DFT results

NbO4Sb (Cc, #9), wavelength: 1550 by at 1550 nm, r2SCAN carried to HSE06's gap by Miller's rule → maximum phase-matched d_eff at 1550 nm 7.56 pm/V, NLO FOM d²/n³ (phase-matched, 1550 nm) 4.51 pm²/V², Kurtz–Perry effective NLO coefficient dKP at a fundamental wavelength of 1550 nm 8.43 pm/V, maximum SHG coefficient d for parallel pump and harmonic polarizations at 1550 nm 18.11 pm/V
O4Tl3V (P6_3, #173), wavelength: 1550 by at 1550 nm, r2SCAN carried to HSE06's gap by Miller's rule → maximum phase-matched d_eff at 1550 nm 0.00 pm/V, NLO FOM d²/n³ (phase-matched, 1550 nm) 0.00 pm²/V², Kurtz–Perry effective NLO coefficient dKP at a fundamental wavelength of 1550 nm 6.44 pm/V, maximum SHG coefficient d for parallel pump and harmonic polarizations at 1550 nm 15.46 pm/V
BaO6PbTi2 (I4mm, #107), wavelength: 1550 by at 1550 nm, r2SCAN carried to HSE06's gap by Miller's rule → maximum phase-matched d_eff at 1550 nm 7.66 pm/V, NLO FOM d²/n³ (phase-matched, 1550 nm) 4.91 pm²/V², Kurtz–Perry effective NLO coefficient dKP at a fundamental wavelength of 1550 nm 11.37 pm/V, largest nonlinear optical coefficient d over all directions at 1550 nm with all waves co-polarised 13.39 pm/V